A 2D slab of triclinic BiGaSb2Te6 (P1) (1 layer) was studied in rVV10, where its E_vac − E_CBM equals 4.68 eV.
Within DFT (r2SCAN), Au2GeSb (Pmmn) is found to have an a of 4.206 Å, a cell length b of 5.560 Å, a c lattice constant of 7.418 Å, a D_calc of 11.26 g/cm³, an average nearest-neighbor distance ⟨dNN⟩ of 2.742 Å and a minimum atomic pair distance r_min of 2.696 Å.